Relaxed structures from a DFT study of an ordered monolayer of the phosphonic acid C6H7O3P (R-PO(OH)2 → RPO3* + H2, R = phenyl) on bare Ag(111)

They can include metastable forms, forms that only their symmetry keeps from distorting, and reference structures, such as a clean host or a free molecule. Many lattices were held, and may come from another functional. Learned potentials proposed many of the starting structures, and made any amorphous part.

A slab (24 Ag, 12 C, 10 H, 6 O and 2 P atoms), relaxed in rev-vdW-DF2 with the first 12 atoms held:
54
Lattice="-8.6477 0 0 0 -4.9927 0 0 0 36" pbc="T T F"
Ag -5.765 -3.328 1
Ag -2.882 -3.328 1
Ag 0 -3.328 1
Ag -7.206 -0.832 1
Ag -4.324 -0.832 1
Ag -1.441 -0.832 1
Ag -7.206 -4.161 3.354
Ag -4.324 -4.161 3.354
Ag -1.441 -4.161 3.354
Ag -5.765 -1.664 3.354
Ag -2.883 -1.664 3.354
Ag 0 -1.664 3.354
Ag -8.578 -4.963 5.735
Ag -2.955 -4.96 5.709
Ag -1.441 -2.588 5.733
Ag -7.275 -2.467 5.714
Ag -4.251 -2.463 5.735
Ag -5.767 -0.091 5.731
Ag -5.798 -3.321 7.775
Ag -1.487 -0.818 7.77
Ag -0.028 -3.361 8.326
Ag -2.882 -3.308 8.34
Ag -4.355 -0.863 8.332
Ag -7.205 -0.812 8.33
O -4.653 -3.986 9.778
O -0.325 -1.492 9.771
O -1.57 -4.273 10.019
O -7.188 -4.008 10.021
O -5.897 -1.782 10.012
O -2.858 -1.499 10.01
P -5.888 -3.274 10.43
P -1.549 -0.774 10.426
H -0.013 -2.589 12.079
C -5.695 -3.378 12.211
C -1.349 -0.891 12.206
H -4.313 -1.712 12.283
H -7.027 -0.077 12.415
H -2.655 -4.204 12.617
C -0.52 -1.886 12.746
C -6.366 -4.372 12.936
C -4.833 -2.481 12.862
C -2.018 -4.983 13.046
C -0.352 -1.966 14.129
C -4.651 -2.581 14.242
C -6.18 -4.462 14.317
C -1.849 -0.083 14.428
H -8.348 -2.738 14.546
H -3.98 -1.881 14.745
H -6.702 -0.248 14.878
C -5.325 -3.568 14.967
C -1.015 -1.066 14.968
H -2.365 -4.366 15.08
H -5.182 -3.642 16.049
H -0.877 -1.129 16.052

A slab (24 Ag, 12 C, 10 H, 6 O and 2 P atoms), relaxed in rev-vdW-DF2 with the first 12 atoms held:
54
Lattice="-8.6477 0 0 0 -4.9927 0 0 0 36" pbc="T T F"
Ag -5.765 -3.328 1
Ag -2.882 -3.328 1
Ag 0 -3.328 1
Ag -7.206 -0.832 1
Ag -4.324 -0.832 1
Ag -1.441 -0.832 1
Ag -7.206 -4.161 3.354
Ag -4.324 -4.161 3.354
Ag -1.441 -4.161 3.354
Ag -5.765 -1.664 3.354
Ag -2.883 -1.664 3.354
Ag 0 -1.664 3.354
Ag -7.204 -2.505 5.707
Ag -4.321 -2.507 5.709
Ag -8.645 -0.012 5.707
Ag -2.882 -0.008 5.708
Ag -1.442 -2.507 5.761
Ag -5.768 -0.01 5.761
Ag -8.563 -3.389 8.048
Ag -2.951 -3.376 8.072
Ag -5.761 -3.253 8.058
Ag -7.276 -0.886 8.067
Ag -4.244 -0.884 8.051
Ag -1.443 -0.756 8.054
O -0.138 -1.757 9.845
O -7.011 -4.256 9.882
O -4.464 -4.261 9.854
O -1.413 -3.967 9.857
O -2.684 -1.767 9.881
O -5.73 -1.471 9.855
P -1.4 -2.498 10.371
P -5.738 -0.003 10.374
C -1.364 -2.507 12.162
C -5.711 -0.019 12.166
H -2.734 -4.178 12.315
H -4.338 -1.692 12.253
H -8.636 -0.843 12.291
H -7.074 -3.344 12.359
C -4.911 -0.961 12.832
C -6.458 -4.074 12.891
C -2.133 -3.447 12.865
C -0.579 -1.572 12.852
C -0.561 -1.584 14.247
C -4.864 -0.96 14.226
C -6.407 -4.082 14.286
C -2.11 -3.45 14.26
H -4.245 -1.697 14.741
H -2.703 -4.188 14.804
H -6.99 -3.349 14.848
H -8.594 -0.855 14.781
C -1.323 -2.522 14.949
C -5.612 -0.027 14.951
H -1.302 -2.532 16.042
H -5.575 -0.03 16.044

A slab (24 Ag, 12 C, 10 H, 6 O and 2 P atoms), relaxed in rev-vdW-DF2 with the first 12 atoms held:
54
Lattice="-8.6477 0 0 0 -4.9927 0 0 0 36" pbc="T T F"
Ag -5.765 -3.328 1
Ag -2.882 -3.328 1
Ag 0 -3.328 1
Ag -7.206 -0.832 1
Ag -4.324 -0.832 1
Ag -1.441 -0.832 1
Ag -7.206 -4.161 3.354
Ag -4.324 -4.161 3.354
Ag -1.441 -4.161 3.354
Ag -5.765 -1.664 3.354
Ag -2.883 -1.664 3.354
Ag 0 -1.664 3.354
Ag -7.203 -2.503 5.709
Ag -1.444 -2.503 5.706
Ag -5.768 -0.005 5.71
Ag -2.881 -0.008 5.707
Ag -4.324 -2.507 5.763
Ag -0.001 -0.011 5.761
Ag -8.643 -3.248 8.039
Ag -4.325 -0.751 8.044
Ag -5.843 -3.37 8.074
Ag -2.803 -3.375 8.063
Ag -7.13 -0.872 8.065
Ag -1.522 -0.882 8.065
O -4.32 -3.92 9.84
O -8.639 -1.425 9.838
O -7.371 -4.216 9.882
O -1.269 -4.209 9.861
O -5.589 -1.719 9.874
O -3.042 -1.711 9.881
P -0.004 -4.953 10.371
P -4.31 -2.456 10.375
H -5.678 -4.183 12.246
C -4.318 -2.499 12.166
C -0.023 0 12.161
H -1.396 -3.33 12.333
H -7.301 -1.674 12.27
H -2.96 -0.827 12.368
C -5.102 -3.457 12.828
C -7.893 -0.952 12.839
C -0.797 -4.067 12.875
C -3.564 -1.569 12.897
C -5.127 -3.48 14.222
C -7.896 -0.973 14.234
C -0.795 -4.098 14.27
C -3.594 -1.602 14.291
H -5.733 -4.231 14.735
H -1.4 -3.375 14.823
H -7.295 -1.719 14.759
H -3.005 -0.876 14.857
C -0.022 -0.052 14.948
C -4.373 -2.556 14.952
H -4.392 -2.58 16.046
H -0.024 -0.075 16.041

A slab (28 Ag, 12 C, 10 H, 6 O and 2 P atoms), relaxed in rev-vdW-DF2 with the first 14 atoms held:
58
Lattice="-10.089 -2.4964 0 0 -4.9927 0 0 0 36" pbc="T T F"
Ag -7.206 -5.825 1
Ag -4.324 -5.825 1
Ag -8.648 -3.328 1
Ag -5.765 -3.328 1
Ag -2.882 -3.328 1
Ag 0 -3.328 1
Ag -1.441 -0.832 1
Ag -8.648 -6.657 3.354
Ag -7.206 -4.161 3.354
Ag -4.324 -4.161 3.354
Ag -1.441 -4.161 3.354
Ag -5.765 -1.664 3.354
Ag -2.883 -1.664 3.354
Ag 0 -1.664 3.354
Ag -10.084 -7.485 5.726
Ag -8.696 -4.98 5.724
Ag -5.759 -5.014 5.709
Ag -2.945 -5.008 5.721
Ag -7.251 -2.527 5.73
Ag -4.347 -2.498 5.75
Ag -1.455 -2.526 5.718
Ag -7.203 -5.745 7.916
Ag -1.463 -0.75 7.914
Ag -5.736 -3.335 8.019
Ag -2.953 -3.335 8.049
Ag -10.044 -5.824 8.147
Ag -4.362 -5.831 8.315
Ag -8.724 -3.336 8.253
O -1.558 -3.365 9.807
O -8.299 -6.235 9.889
O -6.982 -3.413 9.859
O -2.727 -1.096 9.941
O -0.172 -1.237 10.017
O -5.736 -6.177 10.1
P -7.024 -1.956 10.442
P -1.504 -1.917 10.418
H -8.612 -3.726 12.092
H -0.141 -3.724 12.216
C -7.173 -2.111 12.224
C -1.591 -2.111 12.198
H -3.063 -5.545 12.457
H -5.766 -5.517 12.633
C -8.04 -3.076 12.761
C -0.797 -3.089 12.819
C -2.45 -1.305 12.958
C -6.432 -6.266 13.068
C -8.155 -3.202 14.145
C -0.868 -3.256 14.202
C -2.513 -1.48 14.342
C -6.553 -6.4 14.452
H -8.823 -3.96 14.562
H -0.259 -4.025 14.681
H -3.182 -0.852 14.936
C -1.727 -2.454 14.961
C -7.41 -2.371 14.989
H -5.98 -5.744 15.111
H -1.786 -2.595 16.044
H -7.498 -2.476 16.074

A slab (28 Ag, 12 C, 10 H, 6 O and 2 P atoms), relaxed in rev-vdW-DF2 with the first 14 atoms held:
58
Lattice="-10.089 -2.4964 0 0 -4.9927 0 0 0 36" pbc="T T F"
Ag -7.206 -5.825 1
Ag -4.324 -5.825 1
Ag -8.648 -3.328 1
Ag -5.765 -3.328 1
Ag -2.882 -3.328 1
Ag 0 -3.328 1
Ag -1.441 -0.832 1
Ag -8.648 -6.657 3.354
Ag -7.206 -4.161 3.354
Ag -4.324 -4.161 3.354
Ag -1.441 -4.161 3.354
Ag -5.765 -1.664 3.354
Ag -2.883 -1.664 3.354
Ag 0 -1.664 3.354
Ag -10.087 -7.486 5.727
Ag -8.692 -4.979 5.722
Ag -5.759 -5.016 5.711
Ag -2.945 -5.01 5.724
Ag -7.253 -2.522 5.729
Ag -4.345 -2.498 5.741
Ag -1.454 -2.521 5.717
Ag -7.204 -5.745 7.926
Ag -1.466 -0.746 7.927
Ag -5.733 -3.333 8.006
Ag -2.957 -3.333 8.04
Ag -10.036 -5.821 8.129
Ag -8.727 -3.335 8.245
Ag -4.362 -5.829 8.323
O -6.979 -3.449 9.842
O -1.544 -3.418 9.788
O -8.288 -6.269 9.901
O -2.727 -1.159 9.948
O -0.171 -1.283 10.009
O -5.724 -6.221 10.103
P -7.013 -1.998 10.441
P -1.496 -1.975 10.413
H -8.585 -3.794 12.082
H -0.115 -3.798 12.179
C -7.151 -2.175 12.222
C -1.571 -2.19 12.191
H -3.05 -5.635 12.479
H -5.74 -5.587 12.638
C -0.768 -3.171 12.795
C -8.013 -3.147 12.755
C -2.428 -1.397 12.967
C -6.404 -6.339 13.07
C -8.121 -3.286 14.138
C -0.829 -3.354 14.176
C -2.481 -1.588 14.348
C -6.519 -6.486 14.453
H -0.213 -4.126 14.643
H -8.787 -4.047 14.551
C -1.686 -2.565 14.951
C -7.374 -2.461 14.986
H -3.15 -0.971 14.954
H -5.942 -5.836 15.116
H -1.735 -2.719 16.032
H -7.458 -2.575 16.07

A slab (16 Ag, 6 C, 5 H, 3 O and 1 P atoms), relaxed in rev-vdW-DF2 with the first 8 atoms held:
31
Lattice="2.8826 4.9927 0 -2.8826 4.9927 0 0 0 36" pbc="T T F"
Ag 0 1.664 1
Ag -1.441 4.161 1
Ag 1.441 4.161 1
Ag 0 6.657 1
Ag 0 3.329 3.354
Ag -1.441 5.825 3.354
Ag 1.441 5.825 3.354
Ag 0 8.321 3.354
Ag -1.451 2.522 5.733
Ag 1.44 2.498 5.681
Ag -2.858 4.995 5.733
Ag -0.013 4.975 5.726
Ag 0.019 1.686 7.989
Ag 1.441 4.132 7.975
Ag -0.03 6.671 7.976
Ag -1.448 4.149 8.787
O -0.039 5.7 10.016
O -0.788 2.136 10.068
O 2.257 4.554 10.051
P 1.438 5.793 10.523
C 1.386 5.768 12.317
H 1.384 3.604 12.423
H -1.506 2.933 12.503
C 1.342 4.538 12.991
C 1.337 6.971 13.036
C 1.249 4.517 14.383
C 1.243 6.94 14.428
H 1.218 3.558 14.906
H 1.207 7.879 14.985
C 1.199 5.716 15.1
H 1.127 5.696 16.191

A slab (16 Ag, 6 C, 5 H, 3 O and 1 P atoms), relaxed in rev-vdW-DF2 with the first 8 atoms held:
31
Lattice="2.8826 4.9927 0 -2.8826 4.9927 0 0 0 36" pbc="T T F"
Ag 0 1.664 1
Ag -1.441 4.161 1
Ag 1.441 4.161 1
Ag 0 6.657 1
Ag 0 3.329 3.354
Ag -1.441 5.825 3.354
Ag 1.441 5.825 3.354
Ag 0 8.321 3.354
Ag -0.006 0.026 5.739
Ag -1.417 2.496 5.735
Ag 1.425 2.479 5.733
Ag 0 4.993 5.674
Ag -1.461 4.142 7.99
Ag 1.47 4.152 7.98
Ag -0.011 6.686 7.973
Ag 0.02 1.662 8.815
O 0.856 6.192 10
O 0.695 3.635 10.063
O -1.449 5.067 10.07
P 0.036 4.968 10.525
C 0.089 5.028 12.318
H 1.968 3.956 12.435
H -1.776 6.116 12.493
C 1.182 4.469 12.998
C -0.926 5.685 13.03
C 1.256 4.57 14.387
C -0.844 5.781 14.419
H 2.108 4.134 14.914
H -1.637 6.293 14.971
C 0.245 5.225 15.097
H 0.306 5.302 16.186
